DFT results

Compound	Symmetry	System	Method	Distance between the slab's top and bottom atomic planes, not counting H [Å]	Minimum interatomic distance excluding H atoms [Å]
SnGe (100)	Pmma	6.5-Å-thick slab passivated with hydrogen	DFT-PBEsol	4.333	2.443
c-elemental silicon (001)	-	21.7-Å-thick slab passivated with hydrogen	DFT-PBEsol	20.32	2.341
SiGe (11-20)	R-3m	5.9-Å-thick slab passivated with hydrogen	DFT-PBEsol	3.959	2.350
hexagonal-diamond germanium (0001)	P63/mmc	6.7-Å-thick slab passivated with hydrogen	DFT-PBE	4.081	2.476